Crystal & Functional & Remark & Reaction energy (each species adsorbed separately) [eV] \\
\hline
SiF$_2$CH$_3$* → CH$_3$* + SiF$_2$* on Si-terminated tetragonal MoSi$_2$(112) & RPBE//rev-vdW-DF2 & not checked against measurements & 0.13 \\
CH$_2$NH* → CH$_2$* + NH* on the Mo/N-terminated β-Mo$_2$N(001) surface & rev-vdW-DF2 & not checked against measurements & -0.31 \\